| Crystal | System | Method | Remark | Initial-state Bader charge of Zr (no core hole) [e] | Final-state Bader charge of Zr, including the core-hole charge [e] |
|---|---|---|---|---|---|
| ZrO2(-111) (monoclinic, hydroxylated, bridging OH at 4.5 nm⁻²) | surface Zr atom (bonded to 6 O, and to Br of the adsorbate; 1.6 Å below the adsorbate-free surface's top heavy atom) beside intact adsorbed HBr, coverage 0.75 per nm² | r2SCAN on r2SCAN+rVV10 geometries | at best metastable, as a reacted form is lower | 2.62 | 2.67 |